cubic HfC [Fm-3m], slip by 1/6[-1-12] on (111)
functional: PBEsol on r2SCAN geometries
remark: not checked against measurements; the energy rises all the way to the end
unstable SFE with out-of-plane relaxation only: 2921 mJ/m²

hexagonal Hf [P63/mmc], slip by 1/3[-12-10] on (10-11)
functional: PBEsol on r2SCAN geometries
remark: not checked against measurements
γus (normal and lateral relaxation): 809 mJ/m²

cubic BP [F-43m], slip by 1/2[1-10] on (111), shuffle-type slip plane
functional: PBEsol on r2SCAN geometries
remark: not checked against measurements
γus (normal and lateral relaxation): 3275 mJ/m²

hexagonal SiC [P63mc], slip by 1/3[2-1-10] on (0001), 4H polytype, shuffle set
functional: PBEsol on r2SCAN geometries
remark: not checked against measurements
γus (normal and lateral relaxation): 3605 mJ/m²